Calculated properties

crystal  space group  system  functional  result  measured
BeGa2Te4  I-4, No. 82  -  derived from HSE06 and from r²SCAN's bands with HSE06's correction to the gap (with spin-orbit coupling)  calculated band gap including spin-orbit coupling 1.31 eV  -
kesterite Cu2ZnSiS4  I-4, No. 82  temperature: 300, bands: hse06, carriers: holes, doping: 19  derived from HSE06 and from r²SCAN's bands fitted to HSE06's (with spin-orbit coupling)  calculated band gap including spin-orbit coupling 2.97 eV  Cu2ZnSiS4 (phase not stated): optical gap 3.25 eV (300 K, unpolarized, absorption)
K2In2SnO6  C2/m, No. 12  -  derived from HSE06 and from r²SCAN's bands fitted to HSE06's (with spin-orbit coupling)  calculated band gap including spin-orbit coupling 3.86 eV  -
tetragonal KN3  I4/mcm, No. 140  temperature: 300, bands: hse06, carriers: holes, doping: 19  derived from HSE06 and from r²SCAN's bands fitted to HSE06's (with spin-orbit coupling)  calculated band gap including spin-orbit coupling 5.52 eV  -
KNaSb2S4  C2  gap: HSE06, wavelength: 589, thickness: 500  HSE06 (with r²SCAN's spin-orbit coupling added)  calculated band gap including spin-orbit coupling 1.84 eV; calculated band gap indirectness with SOC (E_dir − Eg) 0.00 eV  -
RbH2IBr2  Cm  gap: HSE06, wavelength: 589, thickness: 500  HSE06, changed by as much as spin-orbit coupling changes PBE's  calculated band gap including spin-orbit coupling 5.27 eV  -
KAuS  Cmcm, No. 63  temperature: 300, carriers: holes, doping: 19  derived from HSE06 and from r²SCAN's bands with HSE06's correction to the gap (with spin-orbit coupling)  calculated band gap including spin-orbit coupling 2.99 eV  -
ZnGa2GeO6  R3, No. 146  temperature: 300, carriers: electrons, doping: 19  r²SCAN's bands with HSE06's correction to the gap (with spin-orbit coupling)  calculated band gap including spin-orbit coupling 4.14 eV  -